{"compound": "CH3 adsorption complex on OH-covered amorphous SiO2, with 4.1 OH groups/nm²", "system": "molecular adsorption, coverage 0.69 nm⁻²", "method": "r2SCAN+rVV10", "remark": "this method missed its lab check; one small patch, and a learned potential made the glass; the surface is metastable, as it has a lower form", "adsorption energy (negative if bound) [eV]": -0.13}
{"compound": "orthorhombic (Pca2_1) Hf0.5Zr0.5O2(001) ferroelectric capacitor with Hf-terminated HfN(111) electrodes at zero bias", "system": "8 cation planes thick, ordered alloy, rock-salt HfN strained to fit the film, abrupt single-domain model, polarization counted from cubic fluorite, planes counted from the interface that the polarization points away from", "method": "r2SCAN+rVV10", "remark": "not checked against measurements; the electrode is strained by up to 5.3%; the film became distorted at an interface", "density of states at the Fermi level in cation plane 1 [per eV per cation]": 0.21, "density of states at the Fermi level in cation plane 2 [per eV per cation]": 0.019, "density of states at the Fermi level in cation plane 3 [per eV per cation]": 0.0015, "density of states at the Fermi level in cation plane 4 [per eV per cation]": 0.00033, "density of states at the Fermi level in cation plane 5 [per eV per cation]": 0.00093, "density of states at the Fermi level in cation plane 6 [per eV per cation]": 0.013}
{"compound": "monoclinic indium gallium zinc oxide (InGaZnO4)", "space_group": "P2/m, #10", "system": "boron interstitial, cation-ordered structure, lowest-energy configuration along the migration path", "method": "DFT-r2SCAN", "remark": "a rival form or path lies close; not checked against measurements", "lowest principal value of the elastic dipole (positive if it expands the crystal) (charge +3, Fermi level at the valence band top) [eV]": 6.4, "middle principal value of the elastic dipole (positive if it expands the crystal) (charge +3, Fermi level at the valence band top) [eV]": 13.9, "highest principal value of the elastic dipole (positive if it expands the crystal) (charge +3, Fermi level at the valence band top) [eV]": 34.7}
{"compound": "a free-standing (010) film of 6 cation layers cut from polar orthorhombic (Pca21) HfO2", "system": "polar axis c, at +3% biaxial strain, bare", "method": "LDA on r2SCAN+rVV10 geometries", "remark": "not checked against measurements", "energy of the equally strained crystal that it was cut from relative to the bulk monoclinic (P21/c) phase without strain [meV per cation]": 159.2}